* SnCd₂MgO₄ (Amm2), neutral interstitial magnesium (Mgᵢ), 32-site supercell: HSE06+D3(BJ) calculated gap between filled and empty levels 0.000 eV, net spin moment of the cell 0.000 μB, largest spin moment on one atom 0.000 μB